According to ωB97M-V/C-PCM//B3LYP-D4, the scission of the Si–Si bond in the Si native oxide model cluster SiH(OSiH₃)(SiH₃)-SiH₃ by aqueous HF₂⁻ (3 extra explicit H2O, [etchant] = 1 M, associative pathway) (remark: this method missed its lab check) has a Gibbs energy of the reactant complex relative to the separated reactants (25 °C) of 41.2 kJ/mol, a Gibbs energy of the first intermediate relative to the separated reactants (adduct, 25 °C) of 32.9 kJ/mol, a Gibbs energy of the second transition state relative to the separated reactants (Si-Si breaks, 25 °C) of 69.3 kJ/mol, a Gibbs energy of the second intermediate relative to the separated reactants (with the bond broken and a new group on the center, 25 °C) of 61.1 kJ/mol, a Gibbs energy of the third transition state relative to the separated reactants (2 H transfers, 25 °C) of 68.5 kJ/mol and a Gibbs energy of the product complex relative to the separated reactants (25 °C) of -99.0 kJ/mol.
At the r2SCAN-D4//ωB97X-D3(BJ) level, the electron-induced heterolysis Mo(OAc)₃ → Mo(OAc)₂⁺ + OAc⁻ in the gas phase (remark: not checked against measurements) shows a thermochemical threshold energy at 0 K of 8.23 eV.
According to optB88-vdW//rev-vdW-DF2, cyclo[C(CHC)CCCHCHCH]_ad → CCHCHCHC(C)CHC_ad on the (0001) surface of Ru (remark: not checked against measurements) has a reaction energy (each species adsorbed separately) of -0.20 eV.
At the r2SCAN ΔSCF on HSE06 geometries level, an O atom (bonded to 1 H at 1.00 Å and 2 Al at 1.77 to 1.80 Å; bonded to the added H; 1.2 Å into the amorphous Al2O3 from the interface) at interstitial H (charge +1; 0.4 Å into the amorphous Al2O3 from the interface) in a stack of non-crystalline Al₂O₃ layer over a non-crystalline SiO₂ underlayer (remark: atoms' shifts narrowly missed their lab check; one small model of the interface) shows a core-level O 1s binding-energy shift (relative to the same atom without the defect) of 3.73 eV.
At the r2SCAN+rVV10//rev-vdW-DF2 level, the reaction Al(dmap)* → Al* + dmap* on Cu(111) (dmap: 1-dimethylamino-2-propoxide) (remark: the same calculation in rev-vdW-DF2 missed its lab check; the saddle has no imaginary mode on a rigid slab; DFT didn't follow the whole path) shows an activation barrier from the adsorbed reactant of 2.02 eV.
At the r2SCAN+rVV10 level, a slab model of the orthorhombic Pca21 ZrO₂ (111) surface (free-standing, 5 cation layers) (polar axis along c, 1 H₂O adsorbed on each surface and 1 H⁺ transferred from the positive to the negative surface per 46 Å² cell) (remark: not checked against measurements) shows a spacing between cation layers 1 and 2 (counted from the polarization's positive face) of 2.976 Å, a spacing between cation layers 2 and 3 (counted from the polarization's positive face) of 2.959 Å, a spacing between cation layers 3 and 4 (counted from the polarization's positive face) of 2.967 Å and a spacing between cation layers 4 and 5 (counted from the polarization's positive face) of 2.965 Å.
At the HSE06 level, a germanium-on-boron substitution (GeB) in hexagonal boron nitride (remark: this method missed its lab check on levels) shows an emission width at 300 K (hole capture at charge 0) of 0.82 eV.
According to r2SCAN on r2SCAN+rVV10 geometries, a C atom (bonded to 3 H and N; one of 2 alike) of intact adsorbed SiMe3(NMe2) on fluorine-terminated (101) surface of α-cristobalite SiO₂ with 4.9 F atoms/nm² (0.61 nm⁻² coverage) has a Bader charge of C (ground state) of 0.25 e, a Bader charge of C (with the core hole, counting its charge) of -0.81 e, an adsorbate's gain of Bader electrons with the core hole (which overstates the charge transfer) of 0.09 and a range of the initial-state C 1s shifts over the like atoms (highest less lowest) of 0.11 eV.
According to r2SCAN, an O atom (bonded to 3 In and 1 Ga; 2.65 Å from the defect) at interstitial H (charge +1; as a hydroxyl; nearest metals In at 2.7 Å, Ga at 2.7 Å, In at 2.8 Å, In at 2.8 Å and Ga at 3.2 Å) in amorphous oxide with a metal composition of In:Ga:Zn = 4:2:3 (remark: not checked against measurements; a learned potential made the glass; without the cell's charged background, about 0.2 eV higher per unit of positive charge; with the core hole its sign may differ) has an initial-state O 1s binding-energy shift (relative to its element's mean in the defect-free film) of 0.46 eV and an initial-state O 1s binding-energy shift (relative to the same atom without the defect) of 0.04 eV.
According to r2SCAN + Landauer transport, the Σ27 (552)[1-10] symmetric tilt grain boundary in bcc Mo (remark: this method missed its lab check) has a specific resistance of 0.721 fΩ m², a mean electron reflection probability of 46.2 % and a Landauer conductance per area of 0.6406 ×10¹⁵ S/m².
At the rev-vdW-DF2 level, the reaction HCl* → Cl* + H* on Al/Ni-terminated NiAl(110) precovered with 8.5 O per nm² (0.94 nm² of surface per periodic cell) (remark: this method missed its lab check on clean surfaces' barriers; the surface itself rearranges; the layer rearranges into a higher form than its reference, and a lower one may exist; the barrier may be too high, as the path starts above the reactants' lowest state) shows a reverse activation barrier from the separately adsorbed products of 1.19 eV.
According to rev-vdW-DF2, the reaction HCO* → CO* + H* on Si-terminated CoSi2(111) has a C-H distance in the transition state (breaking bond) of 1.25 Å, a magnitude of the transition state's imaginary frequency (rigid slab) of 467 cm-1, a net Bader charge on the adsorbate in the transition state of -0.49 e and a zero-point correction to the forward barrier of -0.13 eV.
According to ωB97M-V//ωB97X-D3(BJ), the reaction RuI₂(CO)₂(g) + e⁻ → RuI₂(CO)⁻(g) + CO(g) (remark: not checked against measurements) has a thermochemical threshold energy at 0 K of -1.75 eV.
At the r2SCAN ΔSCF on r2SCAN+rVV10 geometries level, a surface Re atom (bonded to 12 Re; 2.1 Å below the surface's top heavy atom; one of 16 alike) of Re(0001) (clean surface) shows a core-level Re 4f7/2 binding energy (from the Fermi level, calibrated to one measured line) of 40.33 eV, a core-level Re 4f7/2 binding-energy shift (relative to the substrate's own line) of -0.12 eV, an initial-state part of the Re 4f7/2 shift (relative to the substrate's own line) of -0.13 eV and a final-state (screening) part of the Re 4f7/2 shift (relative to the substrate's own line) of 0.01 eV.
At the TASK level, missing N atom near the interface of a Si₃N₄ film on Si(001) (3.2 Å from interface 1 in a-Si₃N₄, coordinated by 3 Si) (remark: one site in one model; a metastable level in HSE06; the defect moves or rebonds away from this site; the same calculation in HSE06 missed its lab check) shows a transition level above valence band of Si (0/-1) of 0.13 eV.
According to TASK on r2SCAN geometries, monoclinic β-Ga₂O₃ (C2/m) with 4.17% of the Ga atoms replaced by Tl (1.6×10²¹ cm⁻³) (charge-neutral periodic doping, site bonded to 6 oxygen atoms, cell fixed to the undoped r2SCAN lattice, dopant site symmetry m, no spin-orbit interaction) (remark: not checked against measurements) has a shift on doping of the lowest level into which the conduction band edge splits of -0.273 eV, a spectral weight of the lowest level into which the conduction band edge splits of 91 %, a shift on doping of the second-lowest level into which the conduction band edge splits of 1.504 eV and a spectral weight of the second-lowest level into which the conduction band edge splits of 8 %.
According to r2SCAN+rVV10, the reaction Ga* + TaF5(g) → [1 Ta in Ga's place, with 2 F adsorbed]* + GaF3(g) at a top Ga atom (originally bonded to 3 O) on bare (010) face of beta-phase Ga₂O₃ (simulation cell with a 1.37 nm² cross-section parallel to the surface) (remark: not checked against measurements; the surface is metastable, as it has a lower form) has a reaction energy of the conversion of -1.66 eV.
According to HSE06 (partly with r2SCAN force constants) + T-matrix and Boltzmann transport, a substitutional magnesium dopant (MgC) in cubic diamond (carbon) (defect conc. 1E20/cm3, q = +1, 3 unpaired e⁻, excl. free-carrier scattering) (remark: the same calculation in r2SCAN missed its lab check on dopants that give free carriers; leaves out scattering by the defect's spin or reorientation; from a small supercell, whose images affect the defect strongly) has a lattice thermal conductivity at 300 K (free paths limited by boundaries to 20 nm) of 63.9 W/(m K), a lattice thermal conductivity at 300 K (free paths limited by boundaries to 100 nm) of 177 W/(m K) and a lattice thermal conductivity at 300 K (free paths limited by boundaries to 1000 nm) of 357 W/(m K).
According to r2SCAN+rVV10, one Ne atom in amorphous Si₂N₂O network (remark: not checked against measurements; a learned potential made the glass) has a barrier to permeation (highest point of the easiest path through the glass, relative to the free gas, median over 5 cells) of 1.74 eV, a barrier to permeation with zero-point energy (highest point of the easiest path through the glass, relative to the free gas, median over 5 cells) of 1.79 eV, a barrier to diffusion (highest point of the easiest path through the glass, relative to the lowest site, median over 5 cells) of 1.78 eV and a barrier to diffusion with zero-point energy (highest point of the easiest path through the glass, relative to the lowest site, median over 5 cells) of 1.80 eV.
At the r2SCAN on r2SCAN+rVV10 geometries level, a C atom (in CH3; bonded to 3 H, and to Si of the surface) of reacted InMe3 (split into C2H6ClIn (with Cl from the slab, with no bond to the surface) and CH3 (on Si)) on Cl-terminated Si(100)-(2×1) (one Cl per dimer atom) (0.85 nm⁻² coverage) (remark: other products may be lower) shows a Bader charge of C (ground state) of -0.82 e, a Bader charge of C (with the core hole, counting its charge) of -1.44 e and an adsorbate's gain of Bader electrons with the core hole (which overstates the charge transfer) of 0.31.
According to r2SCAN, a C dangling bond (backed by three Si) with added F near the interface of SiO2 on the polar faces of 4H-SiC (1.0 Å into the 4H-SiC from interface 2, the C face, (000-1), of 4H-SiC against SiO2) (remark: one site in one model; the site was built around H, so may be tight; a lower structure may be missing; not checked against measurements) has a binding energy (positive if bound) relative to interstitial F 7.3 Å into the 4H-SiC (Fermi level at the VBM of 4H-SiC) of 3.80 eV, a binding energy (positive if bound) relative to interstitial F 7.3 Å into the 4H-SiC (Fermi level at mid-gap of 4H-SiC) of 3.88 eV and a binding energy (positive if bound) relative to interstitial F 7.3 Å into the 4H-SiC (Fermi level at the CBM of 4H-SiC) of 1.34 eV.
According to r2SCAN, a cobalt-on-silicon substitution (CoSi) in 4H-silicon carbide (P6₃mc, No. 186) (at a hexagonal (h) Si lattice site, total spin moment 3 μB in the 0 charge state and 4 μB in the -1 charge state, a metastable rather than ground state in the 0 charge state) (remark: the spin is unsure) has a mass-weighted displacement ΔQ between the charge states (0/-1) of 0.72 amu^½ Å and a largest displacement of an atom between the charge states (0/-1) of 0.06 Å.
According to ωB97M-V//ωB97X-D3(BJ), gaseous TaCl3(O2CH) (name: trichloro(formato)tantalum) (remark: not checked against measurements) has an adiabatic ionization energy of 7.13 eV.
According to r2SCAN, an O atom (neighbours Ga at 1.92 Å (which has 3 O), Zn at 1.93 Å (3 O), Zn at 1.94 Å (4 O), Zn at 2.08 Å (4 O); 2.83 Å from the defect) at an O vacancy (charge 0; the missing O was bonded to 2 Ga and 1 Zn; nearest metals Ga at 1.5 Å, Ga at 1.6 Å, Zn at 1.9 Å, Zn at 3.1 Å and Ga at 3.7 Å) in amorphous InGaZnO4 of low density (5.24 g/cm³) (remark: not checked against measurements; a learned potential made the glass; with the core hole its sign may differ) has an initial-state O 1s binding-energy shift (relative to its element's mean in the defect-free film) of 0.96 eV and an initial-state O 1s binding-energy shift (relative to the same atom without the defect) of 0.62 eV.
According to HSE06 on r2SCAN geometries, an In atom (bonded to 6 O at 2.10 to 2.50 Å) in amorphous indium gallium oxide with an atomic In:Ga ratio of 3:1 (undefected host, quenched structure no. 3) (remark: such values missed their lab check, which had only other elements; a learned potential made the glass) has a quadrupole coupling C_Q of ¹¹⁵In of -194 MHz.
At the r2SCAN+rVV10 level, (Ba, F) co-doped rutile TiO₂ with 1 Ba replacing Ti and 2 F replacing O in 8 formula units (stress-free Imm2 phase, lowest-energy configuration sampled) (remark: not checked against measurements; the rutile cell is partly reconstructed) shows a calculated band gap of 2.9 eV.
At the PBE0-D3(BJ) level, the gas-phase reaction Ge(NMe2)4 → Ge(NMe2)3 + NMe2 shows a Ge-N distance to the leaving ligand in the reactant of 1.831 Å, a total Wiberg-Mayer bond order to the leaving ligand of 0.82, a relaxed force constant of the bond that breaks of 309 N/m, a Bader charge on the leaving ligand in the reactant of -0.55 e and an electronic dissociation energy to unrelaxed fragments of 322 kJ/mol.
At the RPBE on rescaled r2SCAN geometries level, an unsupported (110) film with a thickness of 0.72 nm, made of scandium trialuminide (Pm3̄m, No. 221) (5 atomic layers thick, Al-terminated top and bottom, top side covered with 4.2 ordered Cl adatoms per nm²) shows a density of states at the Fermi level (per atom of the conductor) of 0.419 states/(eV atom).
According to HSE06 ΔSCF on r2SCAN geometries, a Zn atom (with a share of the trapped electrons; neighbours O at 1.91 and 1.93 Å; nearest metal In at 2.57 Å; 4.62 Å from the defect) at interstitial H (charge -1; as a hydroxyl; nearest metals In at 2.6 Å, Ga at 2.6 Å, Ga at 2.8 Å, In at 2.8 Å and In at 3.1 Å) in amorphous oxide with a metal composition of In:Ga:Zn = 10:1:1 (remark: not checked against measurements; a learned potential made the glass; it may ionize in a larger cell; metals trap two of the electrons, and in HSE06 such forms are almost never as stable as charge +1; includes a lasting rearrangement of the glass; without the cell's charged background, about 0.2 eV higher per unit of positive charge) has a core-level Zn 2p binding-energy shift (relative to its element's mean in the defect-free film) of 0.57 eV.
According to ωB97M-V//ωB97X-D3(BJ), the gas-phase dissociation nPrCHO → CH2CH2CHO + CH3 (parent molecule: butanal) (remark: not checked against measurements) has a bond dissociation energy at 0 K of 3.78 eV.
At the DD-PBE0 level, Cl interstitial in amorphous In-Ga-O (In:Ga = 1:1) (site where the -1 charge state is a chloride anion, Cl coordinated to three In atoms at 2.59, 2.85 and 2.97 Å, EF at the conduction band edge, with respect to 1/2 Cl₂) (remark: a learned potential made the glass; not checked against measurements; one site in one model) shows a formation energy (charge -1) of -1.19 eV.
According to r2SCAN+rVV10 on rescaled PBEsol geometries, the non-close-packed step running along [11̄00] on the (0001) surface of cobalt (P6₃/mmc, No. 194) (average of the two alternating single-layer steps on the unreconstructed stepped (1 1 2̄ 10) surface with 6.1 Å wide terraces) (remark: such dipoles came out smaller than the few measured ones) has a step dipole moment per period (positive if it lowers the work function) of 0.380 D.